DFT results

Within GGA-PBEsol, AgAl6 intermetallic (C2/m, monoclinic) is found to have a calculated E_gap of 0.0 eV.
The (101) surface plane of strontium iron arsenide SrFe2As2 (I4/mmm, tetragonal) (11.1 Å film) was studied in PW91 (remark: doubtful), where its work function Φ equals 4.4 eV.